Calculated properties

Within r²SCAN+SOC, germanium replacing antimony (Ge_{Sb}) in ordered InAs0.75Sb0.25 in P1 (1-in-4 replacement) (remark: doubtful: it includes the strain energy of another functional's geometry) is found to have a substitution energy E_sub of 0.96 eV.

Within HSEsol, rubidium gallium fluoride (RbGaF3) in P-1 (remark: doubtful) is found to have an effective mass of electrons of 1.02 m_e.

Within optB88-vdW, the neutral nickel vacancy (Vac_{Ni}) (site 3 of 5) in vanadium nickel germanide (VNi14Ge) in P4/mmm (32 atoms/cell) is found to have a mean density of states in a window of roughly ±0.4 eV centred on EF of 1.408 states/eV per atom, a spin polarisation near the Fermi level of -31.18 %, a total magnetization of the cell of 7.838 μB and a maximum site-projected spin moment of 0.599 μB.

Within r²SCAN+D3(BJ), cadmium replacing yttrium (Cd_{Y}) (site 2 of 2) in yttrium silicide (YSi3) in I4/mmm (1-in-8 replacement) (remark: doubtful) is found to have a substitution energy E_sub of 3.50 eV.